Calculated properties

| Compound | Case | Theory | Remark | Electric quadrupole interaction constant C_Q(⁶⁷Zn) [MHz] |
|---|---|---|---|---|
| low-density a-InGaZnO₄ (ρ = 5.24 g/cm³) | Zn atom (bonded to 4 O; 2.49 Å from the defect) at interstitial H (charge -1; as a hydroxyl; nearest metals Zn at 2.5 Å, Ga at 2.7 Å, In at 2.9 Å, Ga at 3.3 Å and Ga at 3.6 Å) | HSE06 on r²SCAN geometries | such values missed their lab check; a learned potential made the glass; metals trap two of the electrons, and in HSE06 such forms are almost never as stable as charge +1; includes a lasting rearrangement of the glass | 24.4 |